{"formula": "Ag2 In1 Ti1", "sg": "F-43m", "xc": "r2SCAN meta-GGA", "EPC constant λ": 0.446, "electronic mean free path at room temperature [nm]": 4.457}
{"formula": "Ca1 Cu1 La1 Pd1", "sg": "F-43m", "xc": "r2SCAN meta-GGA", "EPC constant λ": 0.531, "electronic mean free path at room temperature [nm]": 4.763}
{"formula": "P3 Sc4 Se1", "sg": "Pm-3m", "xc": "r2SCAN meta-GGA", "EPC constant λ": 0.181, "electronic mean free path at room temperature [nm]": 15.09}
{"formula": "infinite-layer SrCuO2", "sg": "P4/mmm", "case": "+3.6% uniaxial strain along [110]", "xc": "r2SCAN meta-GGA", "EPC constant λ": 0.182, "electronic mean free path at room temperature [nm]": 14.66}
{"formula": "Ag2 Ca1 La1", "sg": "Fm-3m", "xc": "r2SCAN meta-GGA", "EPC constant λ": 0.464, "electronic mean free path at room temperature [nm]": 5.648}
{"formula": "B4 Ta1 Ti1", "sg": "Pmmm", "case": "(1+1) SL", "xc": "DFT (PBEsol)", "EPC constant λ": 0.296, "electronic mean free path at room temperature [nm]": 17.25}
{"formula": "Ru1 V3", "sg": "Pm-3n", "case": "lattice parameters set to V3Co values", "xc": "r2SCAN meta-GGA", "EPC constant λ": 0.505, "electronic mean free path at room temperature [nm]": 3.918}
{"formula": "C3 N1 Ti3 V1", "sg": "Amm2", "xc": "r2SCAN meta-GGA", "EPC constant λ": 0.505, "electronic mean free path at room temperature [nm]": 4.587}
{"formula": "cubic Laves phase HfNi2", "xc": "DFT (PBEsol)", "remark": "doubtful", "EPC constant λ": 0.705}
{"formula": "As1 Mo6 Si1", "sg": "Pm-3", "xc": "r2SCAN meta-GGA", "EPC constant λ": 0.527, "electronic mean free path at room temperature [nm]": 6.099}
{"formula": "As1 Nb1 Si1", "sg": "P4/nmm", "case": "(110)-plane biaxial strain: -3%", "xc": "DFT (PBEsol)", "EPC constant λ": 0.172, "electronic mean free path at room temperature [nm]": 14.37}
{"formula": "Al1 Pt1", "sg": "C2/m", "xc": "r2SCAN meta-GGA", "EPC constant λ": 0.251, "electronic mean free path at room temperature [nm]": 20.85}
{"formula": "Ir1 Mg1 Ru1 Sn1", "sg": "F-43m", "xc": "r2SCAN meta-GGA", "EPC constant λ": 0.110, "electronic mean free path at room temperature [nm]": 35.44}
{"formula": "In1 Pd4 Sr1", "sg": "F-43m", "xc": "r2SCAN meta-GGA", "EPC constant λ": 0.587, "electronic mean free path at room temperature [nm]": 3.956}
{"formula": "LaNi3Cu2", "sg": "Cmmm", "xc": "r2SCAN meta-GGA", "EPC constant λ": 0.230, "electronic mean free path at room temperature [nm]": 8.402}
{"formula": "Sn1 V5", "sg": "Cmmm", "xc": "r2SCAN meta-GGA", "EPC constant λ": 0.634, "electronic mean free path at room temperature [nm]": 2.283}
{"formula": "Mo1 Zn7", "sg": "Fm-3m", "xc": "DFT (PBEsol)", "EPC constant λ": 0.254, "electronic mean free path at room temperature [nm]": 11.02}
{"formula": "Cd1 Ni4 Sc1", "sg": "F-43m", "case": "lattice parameters set to ScNi4Zn values", "xc": "r2SCAN meta-GGA", "EPC constant λ": 0.140, "electronic mean free path at room temperature [nm]": 11.56}
{"formula": "NbIr7", "sg": "Fm-3m", "xc": "r2SCAN meta-GGA", "EPC constant λ": 0.527, "electronic mean free path at room temperature [nm]": 6.450}
{"formula": "Ge1 V1", "sg": "P2_13", "xc": "r2SCAN meta-GGA", "EPC constant λ": 0.339, "electronic mean free path at room temperature [nm]": 5.140}
{"formula": "rutile ruthenium dioxide", "case": "+5.4% [110]/[001] shear strain", "xc": "r2SCAN meta-GGA", "EPC constant λ": 0.639, "electronic mean free path at room temperature [nm]": 4.990}
{"formula": "Ag1 Ba1 Ca1 Cu1", "sg": "Amm2", "case": "lattice parameters set to BaCaAuAg values", "xc": "DFT (PBEsol)", "EPC constant λ": 0.307, "electronic mean free path at room temperature [nm]": 7.629}
{"formula": "Ba1 Sr1", "sg": "P6_3/mmc", "xc": "DFT (PBEsol)", "remark": "doubtful: two programs disagree under PBEsol", "EPC constant λ": 0.200}
{"formula": "MgAuAl", "sg": "Cmcm", "xc": "DFT (PBEsol)", "EPC constant λ": 0.475, "electronic mean free path at room temperature [nm]": 10.90}
{"formula": "Ag2 Al1 Ba1 S4", "sg": "I222", "xc": "r2SCAN meta-GGA", "remark": "doubtful", "EPC constant λ": 0.920, "electronic mean free path at room temperature [nm]": 2.344}
{"formula": "C1 Si5", "sg": "Imm2", "case": "3 GPa", "xc": "DFT (PBEsol)", "remark": "doubtful", "EPC constant λ": 0.215, "electronic mean free path at room temperature [nm]": 12.04}
{"formula": "scandium monogermanide", "sg": "Pnma", "xc": "DFT (PBEsol)", "EPC constant λ": 0.226, "electronic mean free path at room temperature [nm]": 8.834}
{"formula": "Pt2 Ta1", "sg": "Cmcm", "xc": "DFT (PBEsol)", "EPC constant λ": 0.351, "electronic mean free path at room temperature [nm]": 8.076}
{"formula": "TiPdCu2", "sg": "Pmmn", "xc": "r2SCAN meta-GGA", "EPC constant λ": 0.352, "electronic mean free path at room temperature [nm]": 5.545}
{"formula": "Ge1 Ta1", "sg": "P2_13", "xc": "r2SCAN meta-GGA", "EPC constant λ": 0.333, "electronic mean free path at room temperature [nm]": 8.454}
{"formula": "C2 Hf1 Nb1", "sg": "R-3m", "case": "(11-20)-plane biaxial strain: +3%", "xc": "r2SCAN meta-GGA", "EPC constant λ": 0.838, "electronic mean free path at room temperature [nm]": 3.427}
{"formula": "Ga1 Lu3 N1", "sg": "Pm-3m", "case": "lattice parameters set to Sc3GaN values", "xc": "r2SCAN meta-GGA", "EPC constant λ": 0.248, "electronic mean free path at room temperature [nm]": 10.08}